DFT results

formula & space group & method & result \\
\hline
MnPSe$_{3}$ & R-3, no. 148 & r²SCAN+rVV10 & V$_{zz}$ at the Mn nucleus -1.12 ×10²¹ V/m²; EFG asymmetry parameter η at the Mn site 0.00; unsigned quadrupole coupling constant (QCC) of Mn 8.95 MHz; highest ν$_{NQR}$(Mn) 2.68 MHz; V$_{zz}$ at the P nucleus -0.43 ×10²¹ V/m²; EFG asymmetry parameter η at the P site 0.00 \\
PaOSeI & R3m, no. 160 & r²SCAN+rVV10 & V$_{zz}$ at the Se nucleus 8.53 ×10²¹ V/m²; EFG asymmetry parameter η at the Se site 0.00; V$_{zz}$ at the I nucleus 15.7 ×10²¹ V/m²; EFG asymmetry parameter η at the I site 0.00; unsigned quadrupole coupling constant (QCC) of I 261 MHz; highest ν$_{NQR}$(I) 78.3 MHz \\